Computed values

HSE06 gives the (10-10) surface of La2Rh3Ge (space group P63/mmc) (14.6 Å film) (remark: doubtful: it includes the strain energy of another functional's geometry) a surface energy of 1.2 J/m2.
HISS predicts that the (100) surface of V4Ru4Ni5 (space group I4/m, No. 87) (d_slab = 9.2 Å) (remark: doubtful: it includes the strain energy of another functional's geometry) has a surface energy of 3.1 J/m2.